DFT results

Y2Si(PO4)2(P2O7) in P21212 by r²SCAN -> mean Bader basin volume V_Bader of Y 12.3 Å^3, mean Bader basin volume V_Bader of Si 2.8 Å^3, mean Bader basin volume V_Bader of P 2.8 Å^3, mean Bader basin volume V_Bader of O 17.4 Å^3
InNbTe2 in P-6m2 by r2SCAN+rVV10 -> worst-axis resistivity scaling figure of merit ρ0 × λ 37.1 ×10⁻¹⁶ Ω m²